Simulation summary

HSE06 with spin–orbit coupling gives electrons in SrY2GeN4 (Cmcm) a thermoelectric power (TEP) at 900 K with doping of 1e+18 per cubic centimetre of -556 μV K⁻¹, a thermoelectric power (TEP) at 900 K with doping of 1e+19 per cubic centimetre of -360 μV K⁻¹ and a thermoelectric power (TEP) at 900 K with doping of 1e+20 per cubic centimetre of -178 μV K⁻¹.
r2SCAN+rVV10 and HSE06 predicts that CoPt3O8 (R-3m) has a static dielectric constant κ of 10.3.
r2SCAN+U predicts that mullite-type BiMn₂O₅ (calculated at 300 K) has a κ_L along a in a single 100 nm grain of 2.8 W/(m K), a b-axis κ_ph within one 100 nm crystallite of 4.0 W/(m K) and a κ_L along c in a single 100 nm grain of 4.0 W/(m K).
r²SCAN gives hexagonal perovskite Ba₃TmRu₂O₉ a per-axis rms displacement of Ba atoms from equilibrium at 0 K of 0.038 Å, a per-axis rms displacement of Tm atoms from equilibrium at 0 K of 0.028 Å, a per-axis rms displacement of Ru atoms from equilibrium at 0 K of 0.030 Å and a per-axis rms displacement of O atoms from equilibrium at 0 K of 0.060 Å.